## Al substituting for W at the coincidence interface of tetragonal WSi2(110) with Si-terminated 3C-SiC(111), one solute atom per 0.71 nm², matched at 4:9 surface cells, rotated by 0.2°, SiC strained by -1.7% and -2.5%
r²SCAN results
remark: not checked against measurements; an idealized interface, with no sites tried inside the SiC
solute binding energy at the most stable site relative to a substitutional site in bulk WSi2, negative if bound: -2.01 eV

## AlN (wurtzite), Li content 8.33% and P content 8.33% of cation sites, stress-free, one quasi-random Al40Li4P4N48 cell, lowest unconstrained path found for polarization reversal in 48 formula units
LDA results
remark: not checked against measurements
energy barrier for polarization reversal: 63.5 meV per formula unit

## polar Pca2₁ phase of ZrO2 with 3.12 cat.% Zn and compensating vacancies on 1.56% of O sites, (111) film at 0% biaxial strain, one quasi-random Zr31ZnO63 cell, uniform polarization reversal with the polar and spacer layers swapping roles
r²SCAN+rVV10 results
cell volume per cation at the saddle point: 34.02 Å³
calculated Eg (at the transition state): 4.15 eV

## fluorinated monoclinic HfO2(-111), with 18.3 F per nm², surface F atom (bonded to Hf; 0.5 Å below the adsorbate-free surface's top heavy atom) beside intact adsorbed PH3, coverage 0.76 per nm²
r²SCAN on r²SCAN+rVV10 geometries results
remark: the surface is metastable, as it has a lower form; a bond of the surface opens
ground-state partial charge on F from Bader analysis: -0.68 e
Bader charge of F with the core hole (hole charge included): 0.04 e

## MgO, scandium atom occupying a magnesium lattice site (Sc_Mg), charge 0, spin 1/2, about D4h symmetry, nucleus: Mg with 6 O at 2.10 to 2.11 Å, 2.98 Å from the atom with the most spin, mean of 4 alike
HSE06 results
CQ(²⁵Mg): 0.87 MHz
∫(ρ↑ − ρ↓) dV over the atom's Voronoi cell: 0.011 electrons
d-projected spin magnetization within the atom's PAW sphere: 0.002 electrons

## reaction SiH3Cl* → SiH2Cl* + H* on Si-terminated IrSi(011) (axes b < a < c) precovered with 4.4 PF3 per nm², 1.57 nm² cell
RPBE//rev-vdW-DF2 results
remark: any barrier to entering the layer is left out
transition-state level on the energy profile, with the gas-phase reactant as zero: 0.97 eV

## zinc-blende ZnSe (F-43m), As on Se's site, charge -1, no free-carrier scattering, 1e20 defects/cm³
HSE06 (partly with r²SCAN force constants) + T-matrix and Boltzmann transport results
remark: the same calculation in r2SCAN missed its lab check on dopants that give free carriers; the change in the bonds probably reaches beyond the atoms calculated
κL (300 K, defect mass perturbation only): 17.5 W m⁻¹ K⁻¹

## ZrCl4/GaSb(110) adsorption system with a bare substrate, coverage 0.63 per nm², intact
HSE06-D3//r²SCAN+rVV10 results
remark: the same calculation in r2SCAN+rVV10 missed its lab check
adsorption energy, defined as E(adsorbate/surface) − E(surface) − E(free adsorbate): -1.42 eV

## Ru(0001) with 0.25 ML of O in hcp hollows, (2×2), band of the antisymmetric C-H stretch of CH3 bonded to In (4 modes per cell) at the reacting site after the step InMe3 → InMe2* + Me*, 1.0 nm² cell
rev-vdW-DF2 results
remark: such values missed their lab check in r2SCAN+rVV10; the product may have lower forms
intensity-weighted mean harmonic frequency: 3054 cm^-1

## reaction Hf(cyclo[CCHCHCHCH])(NH)* → Hf(cyclo[CCHCHCHCH])* + NH* on Hf/N-terminated HfN(100)
RPBE//rev-vdW-DF2 results
remark: this method puts whole depositions too far uphill
reaction energy with each species adsorbed separately: 1.80 eV

## cubic ordered Ga0.75Al0.25P (P-43m, no. 215), gadolinium atom occupying an aluminum lattice site (Gd_Al), an ordered alloy
HSE06 results
only stable charge state: 0.00 e

## cubic RhAl (Pm-3m, no. 221), sodium diffusing by the vacancy mechanism, on Rh's site, paired with a vacancy of Rh
r²SCAN results
remark: this method missed its lab check; an upper bound
activation energy for diffusion with a frozen-in vacancy concentration: 3.43 eV

## Si-Si bond cleavage in SiF3-SiH3 (a cluster model of silicon) by NH2O⁻ in aqueous solution, 3 further explicit waters, etchant at 1 mol/L, associative path
DLPNO-CCSD(T)/CBS//B3LYP-D4 plus ωB97M-V/SMD solvation results
remark: this method missed its lab check; the change with temperature is unreliable
log10(k_Eyring/s⁻¹) per bond at 80 °C with 1 mol/L etchant: 5.0

## gas-phase reaction Ta(OH)2Cl3 + H2O → Ta(OH)3Cl2 + HCl
r²SCAN-D4//ωB97X-D3(BJ) results
remark: the same calculation in ωB97M-V missed its lab check on activation energies; the saddle lies below the separated products
activation enthalpy at 298 K relative to the separated reactants on the singlet surface: -12.3 kJ mol⁻¹

## orthorhombic ordered Mg0.5Zn0.5O (Pmc21, no. 26), molybdenum atom occupying a magnesium lattice site (Mo_Mg), an ordered alloy, with the pure elements as reservoirs
HSE06 results
remark: a hybrid suits this metal reservoir poorly; not checked against measurements
formation energy ΔEf with the Fermi level at the center of the bandgap: 2.44 eV
energetically most favorable charge state, Fermi level halfway between VBM and CBM: 2 e
defect formation energy of the +4 charge state for EF at the valence band edge: -3.25 eV
defect formation energy of the +3 charge state for EF at the valence band edge: -2.66 eV
defect formation energy of the +2 charge state for EF at the valence band edge: -1.42 eV
defect formation energy of the +1 charge state for EF at the valence band edge: 2.22 eV

## cubic Y2O3 (Ia-3), Zr on Y's site next to interstitial O, charge +1, C1 symmetry, local vibrational mode: the only one, mainly a stretch of O-O
r²SCAN results
normalised kinetic energy distribution (KED) weight in the mode for a neighbouring O atom 1.48 Å away from the defect's O: 0.53
fraction of the mode's kinetic energy localized on the defect's O atom: 0.47
angle of the mode eigenvector to a ⟨110⟩ axis at the defect's oxygen atom: 3 °